Calculated properties

Crystal, Symmetry, Theory, Result
PmTm3S6, P21/m, r²SCAN shifted to the HSE06 gap, refractive index at 589 nm (at 7° from a) 2.64; refractive index at 589 nm (along b) 2.68; refractive index at 589 nm (nearly perpendicular to the ab plane) 2.68
SrWON2, Pmc21, r²SCAN shifted to the HSE06 gap, refractive index at 589 nm (along a) 4.20; refractive index at 589 nm (along b) 2.85; refractive index at 589 nm (along c) 2.99